crystal; space group; system; method; remark; result
transfer of one H atom from adsorbed SiHN(C(CH3)(NCH(CH3)2))(CH(CH3)2) to the Ni-terminated δ-Ni2Si(100) surface (cell axes b < a < c) to leave adsorbed SiN(C(CH3)(NCH(CH3)2))(CH(CH3)2); -; -; harmonic transition-state theory on RPBE//rev-vdW-DF2; the surface itself rearranges; "log10 of the forward rate constant in s⁻¹ (200 °C) 13.0; log10 of the forward rate constant in s⁻¹ (300 °C) 13.1; log10 of the forward rate constant in s⁻¹ (400 °C) 13.1; log10 of the backward rate constant in s⁻¹ (300 °C, per site at unit coverages) 7.9"
wurtzite AlN with 12.5% In and 12.5% Gd on the cation sublattice; -; zero external stress, random alloy modelled by one Al36In6Gd6N48 SQS; LDA; not checked against measurements; "lattice constant a 3.225 Å; lattice constant c 5.128 Å"
the aqueous cleavage of the Si-C bond of SiF3-CH3 (a cluster model of a low-k organosilicate) by acid hydrolysis with H3O⁺; -; no further explicit waters, etchant at 1 mol/L, direct path with no adduct; ωB97M-V/SMD//B3LYP-D4; "this method missed its lab check; with so few waters the separated reactants lie too high, so the etchant seems too reactive"; "electronic energy of the reactant complex relative to the separated reactants -8.3 kJ/mol; electronic energy of the transition state relative to the separated reactants (Si-O forms, Si-C breaks and H transfer) 160.7 kJ/mol; electronic energy of the product complex relative to the separated reactants 13.4 kJ/mol"
bare α-Al2O3(0001); -; "surface O atom (bonded to 2 Al, and to Si of the adsorbate; 0.4 Å above the adsorbate-free surface's top heavy atom) beside reacted SiHMe3 (split into C2H7Si (on Al and O) and CH3 (on Al)), coverage 0.73 per nm²"; PBEsol ΔSCF on r2SCAN+rVV10 geometries; "its lab check passed, but had no case like this; other products may be lower"; "core-level O 1s binding energy (from the vacuum level of the adsorbate-free surface, calibrated to one measured line) 536.85 eV; core-level O 1s binding-energy shift (relative to the substrate's own line) 1.39 eV"
cubic diamond (C); -; substitutional H (HC), charge state +1, off-center H, free-carrier scattering neglected, defect concentration 1×10²⁰ cm⁻³; PBEsol (partly with r2SCAN force constants) + T-matrix and Boltzmann transport; "the same calculation in r2SCAN missed its lab check on dopants that give free carriers; from a small supercell, whose images affect the defect strongly"; "reduction of the lattice thermal conductivity at 300 K 71 %; added thermal resistivity at 300 K 1.0 m K/kW"
GaN(0001), with three Cl for every four top Ga atoms; -; etch step *GaCl2 + HF(g) → *GaCl2-F + H (on 1 N) (HF splitting its H-F bond), lateral cell area of 1.05 nm²; r2SCAN+rVV10; "other bonds change too; the polar slab has an unscreened field; the product isn't quite the equation's"; zero-point correction to the reaction energy (from the separated reactants to the product) 0.13 eV
gaseous GaF3(SMe2); -; name: (dimethyl sulfide)trifluorogallium; binary-encounter-Bethe (BEB) theory on Hartree-Fock orbitals with an ωB97M-V threshold; not checked against measurements; "total electron-impact ionization cross section at 100 eV 13.1 Å²; total electron-impact ionization cross section at 200 eV 11.4 Å²; total electron-impact ionization cross section at 500 eV 7.33 Å²; total electron-impact ionization cross section at 1000 eV 4.65 Å²"
an isolated pair of neutral Ag and Hf atoms; -; lowest electronic state found, relative to the separate atoms; scalar-relativistic Hartree-Fock; not checked against measurements; "interaction energy (0.4 Å apart) 7621.0 eV; interaction energy (0.45 Å apart) 5269.5 eV; interaction energy (0.5 Å apart) 3706.1 eV; interaction energy (0.6 Å apart) 1982.8 eV; interaction energy (0.7 Å apart) 1130.9 eV; interaction energy (0.8 Å apart) 660.3 eV"
TiO2:Ba (rutile, 1 Ba_Ti + 1 V_O in 8 f.u.); -; minimum-energy configuration among those examined, no residual stress, sp. gr. Cm, rutile parent-cell axes (a ≤ b); PBEsol on r2SCAN+rVV10 geometries; "not checked against measurements; the rutile cell is partly reconstructed"; "mean Born effective charge of Ti along a 5.00 e; mean Born effective charge of Ti along b 5.00 e; mean Born effective charge of Ti along c 5.69 e; mean Born effective charge of Ba along a 2.84 e; mean Born effective charge of Ba along b 2.84 e; mean Born effective charge of Ba along c 2.88 e"
interface between fcc Rh(111) and CsCl-type IrAl(110); -; listed bottom to top, 10:5 surface-cell match, strain ≤ 2.7%, close-packed rows parallel; r2SCAN; an idealized interface; "interlayer spacing (between the lower Rh and the upper IrAl) 2.22 Å; shortest Rh-Al distance (between the lower Rh and the upper IrAl) 2.51 Å; shortest Rh-Ir distance (between the lower Rh and the upper IrAl) 2.66 Å"
beta-Ga2O3; C2/m; Ge on Ga's site next to a vacancy of Ga, charge 0, spin 1, on the Ga site with 4 O at a mean 1.84 Å and the Ga site with 4 O at a mean 1.84 Å, about C2h symmetry, nucleus: Ga with 4 O at 1.83 to 1.88 Å, 3.25 Å from the atom with the most spin, mean of 4 alike; r2SCAN on HSE06 geometries; -; "quadrupole coupling eQVzz/h of ⁶⁹Ga 14.5 MHz; net spin on the atom (in its Voronoi cell) -0.001 electrons"
the aqueous oxidation of the Si-Si bond of Si(AsH2)(SiH3)(OH)-SiH3 (a cluster model of silicon with arsenic) by peracetic acid; -; 3 further explicit waters, etchant at 1 mol/L, multistep oxidation; ωB97M-V/SMD//B3LYP-D4; this method missed its lab check; "electronic energy of the reactant complex relative to the separated reactants -41.7 kJ/mol; electronic energy of the first transition state relative to the separated reactants (Si-O forms and H transfer) 11.4 kJ/mol; electronic energy of the intermediate relative to the separated reactants (adduct) 2.5 kJ/mol; electronic energy of the second transition state relative to the separated reactants (Si-O forms, Si-Si breaks and O-O breaks) 21.8 kJ/mol; electronic energy of the product complex relative to the separated reactants -576.8 kJ/mol"
SiF3-N(SiH3)2 (silicon nitride cluster model) + OH⁻ in water at the first intermediate of Si-N cleavage; -; "3 further explicit waters, etchant at 1 mol/L, associative path; at this point: adduct"; ωB97M-V/SMD//B3LYP-D4; -; "Si-N Wiberg bond order (bond to the leaving group) 0.70; intrinsic atomic orbital charge on the central Si 1.95 e; intrinsic atomic orbital charge on the leaving N -1.33 e; Si-O Wiberg bond order (new bond) 0.70"
Ca-substituted Pbca HfO2 (antipolar orthorhombic), Ca/(all cations) = 3.12%, compensating O vacancy site fraction = 1.56%; -; coherent with the (001) plane of the polar phase at +1% biaxial strain, in its own most stable orientation, one SQS supercell (Hf31CaO63); r2SCAN+rVV10; -; "volume per cation site 33.31 Å³; mean in-plane stress (positive if tensile) 2.7 GPa"
single Ni adatom on freestanding single-layer h-BN with an N-centred tetravacancy (central N and its three neighbours removed); -; adsorption geometry, 68-atom sheet under periodic boundary conditions; HSE06+rVV10 on r2SCAN+rVV10 geometries; -; "highest filled level relative to the vacuum (on the atom's side) -6.52 eV; lowest empty level relative to the vacuum (on the atom's side) -5.00 eV"
[Ni(NH3)(H2O)5]²⁺(aq) + NH3(aq) ⇌ [Ni(NH3)2(H2O)4]²⁺(aq) + H2O; -; -; r2SCAN-D4/SMD//B3LYP-D4 with 12 explicit outer waters; "the same calculation in ωB97M-V/SMD missed its lab check; the method's mean absolute error on like measurements is 1.9 log units"; log10 of the binding constant at 25 °C 4.3
CH3C(CH3)O adsorbate on Cu(111); -; -; rev-vdW-DF2; -; "shortest bond from adsorbate O to surface Cu 2.11 Å; C-C bond length within the adsorbate 1.50 Å; C-O bond length within the adsorbate 1.24 Å"
bare W(110) slab; -; "reaction Hf(NMe2)4 → C8H23HfN4* + H* (by C-H scission; Hf(NMe2)4 = tetrakis(dimethylamido)hafnium) at a full inhibitor layer of hexamethyldisilazane (bound by SiMe3(NHSiMe3) → Si2C6H18N* + ½ H2; 2.0 per nm²), A = 1.48 nm², P = 10 Pa"; transition-state theory on rev-vdW-DF2//r2SCAN+rVV10; "not checked against measurements; a product has no bond to the surface, and might desorb; an unconfirmed saddle; assumes that the H is carried off; the inhibitors move aside, over an unknown barrier; with estimated vibrations"; "log10 of the net rate per site in s⁻¹, ignoring competing reactions (150 °C) -15.5; log10 of the net rate per site in s⁻¹, ignoring competing reactions (250 °C) -13.9; log10 of the net rate per site in s⁻¹, ignoring competing reactions (350 °C) -12.7"
Ge(100)-2×1 surface saturated with H–Ge–Ge–SH dimers, all oriented the same way within a row; -; "Si atom (in C3H9Si; bonded to 3 C, and to S of the surface) of the adsorbed product of the step S-H* + SiMe3(NMe2) → S-SiMe3* + HNMe2, adsorbed at an areal density of 0.78/nm²"; r2SCAN on r2SCAN+rVV10 geometries; the product may have lower forms; "Bader charge of Si (ground state) 2.75 e; Bader charge of Si (with the core hole, counting its charge) 1.68 e; adsorbate's gain of Bader electrons with the core hole (which overstates the charge transfer) 0.65"
NCCN adsorbed on Ru(0001); -; -; r2SCAN+rVV10//rev-vdW-DF2; the same calculation in rev-vdW-DF2 missed its lab check; formation energy (against NH3(g), CH4(g) and H2(g)) 5.07 eV
freestanding (001)-oriented Hf0.5Zr0.5O2 thin film 6 cation layers thick, cut from the ferroelectric orthorhombic Pca2_1 phase; -; polarization along c, alternating Hf and Zr planes, 1×2 supercell, 1 O²⁻ moved from the negative to the positive surface per 53 Å² cell; r2SCAN on r2SCAN+rVV10 geometries; "not checked against measurements; it may have no barrier to the lower form; only metastable"; "surface energy (mean of both faces) 1.9 J/m2; energy relative to the bulk monoclinic (P21/c) phase 589.0 meV per cation; vacuum level at the polarization's positive face minus that at its negative face -0.64 eV"
zinc-blende CdTe; F-43m, no. 216; substitutional vanadium on the Cd site; r2SCAN+rVV10 with HSE06 band edges; this method missed its lab check; "highest stable charge 1 e; lowest stable charge 0.00 e"
Ta(CH3) adsorbed on Si-terminated TaSi2(10-12); -; -; r2SCAN+rVV10//rev-vdW-DF2; the same calculation in rev-vdW-DF2 missed its lab check; formation energy (against Ta(s), CH4(g) and H2(g)) 0.34 eV
dissociative attachment process e + PdH2 → H⁻ + PdH in the gas phase; -; -; ωB97M-V//ωB97X-D3(BJ); "not checked against measurements; a species has a lower, rearranged form"; thermochemical threshold energy at 0 K 0.32 eV